Simulation summary

At the LDA level, the (111) surface of β-MgPd3 (Pm-3m) (6.8 Å film) (remark: doubtful: it includes the strain energy of another functional's geometry) shows a surface energy of 1.7 J/m2.
According to AM05, a neutral Sb vacancy (next to 3 Sb and 3 Te) in Ge2BiSb3Te8 (Pm) (28-atom cell, from the pure elements) (remark: doubtful: it includes the strain energy of another functional's geometry) has a defect formation energy of 0.8 eV.
According to PET-OMat-S (machine-learned potential), Al2NP (P3m1) has a volume of 15 Å³/atom.
According to PET-OMat-S+D3(BJ) (machine-learned potential), a two-dimensional (2D) nanosheet of In3Ga3Se4Te2 (Cm) (1 layer) has a cleavage energy of 0.3 J/m2.
According to PBE+D3(BJ), a two-dimensional (2D) nanosheet of CuNi3I8 (copper nickel iodide) (C2/m) (1 layer) has a density of states within about 0.2 eV of the Fermi level of 0.461 states/eV per atom, a spin polarisation near the Fermi level of 35.60 % and a largest spin moment on one atom of 1.176 μB.
According to PBEsol, a neutral manganese vacancy (V_Mn) in L10 MnGa (32-atom cell, Ga-rich) has a defect formation energy of 0.5 eV.
According to PBE, the ordered HgS0.5Te0.5(11-20) surface (P3m1) (6.6 Å film) (remark: doubtful: it includes the strain energy of another functional's geometry) has a surface energy of 0.1 J/m2.
According to r2SCAN, ordered Mg0.8Cd0.2Ag (P4/mmm) has a lattice constant a of 3.324 Å and a lattice constant c of 16.38 Å.
At the PET-MAD-S 1.6 (machine-learned potential) level, the (10-10) surface of W2Ta (P-3m1) (15.8 Å film) shows a surface energy of 3.5 J/m2.
According to PBE+D3, a neutral As vacancy (site 6 of 7) in GaAl6As7 (Cm) (42-atom cell, from the pure elements) (remark: doubtful: it includes the strain energy of another functional's geometry) has a defect formation energy of 4.1 eV.
According to r2SCANh, a tin dopant on an aluminum site (Sn_Al) in ordered AlAs0.75P0.25 (P-43m) (1 in 16) has a computed widest gap near the Fermi level of 1.855 eV and a computed gap between filled and empty levels of 0.000 eV.
At the LDA level, MgCd2Te3 (magnesium cadmium telluride) (P3m1) shows a computed widest gap near the Fermi level of 0.756 eV and a computed gap between filled and empty levels of 0.756 eV.